DFT results

[HSE06] Ru₄Pt (space group P6₃/mmc): electronic DOS in a window of about ±0.4 eV centered on the Fermi energy = 0.735 states/eV per atom
[HSE06] Ca₂RhAl₃ (space group R3̄m), neutral Ca on the Al site, 24 atoms/cell: electronic DOS in a window of about ±0.4 eV centered on the Fermi energy = 0.404 states/eV per atom